With r²SCAN, we obtain for the (112) facet of Sc<sub>4</sub>MnRuIn<sub>2</sub> [P4/mmm] a specific surface energy of 1.21 J/m2.

With r2SCAN+U, we obtain for Bi<sub>17</sub>W<sub>3</sub>O<sub>33</sub> [P1] (remark: the magnetic order is undecided) a maximum local magnetic moment of 0.35 μB, a saturation magnetic polarisation J<sub>s</sub> of 0.01 T and an energy gain of the FM state over the most stable alternative spin configuration of 0.0 meV per magnetic atom.

Calculations on the (411) facet of RbCo<sub>3</sub>Ru<sub>4</sub>O<sub>12</sub> [Im-3] with r²SCAN yield a specific surface energy of 1.36 J/m2.

Calculations on BiTi<sub>2</sub>O<sub>5</sub> [P-1] with r2SCAN+U+rVV10 yield a crystallographic density D<sub>x</sub> of 6.25 g/cm³, a ΔE vs. competing phases of 40 meV atom⁻¹ and a N(E<sub>F</sub>) of 0.04 per eV per atom.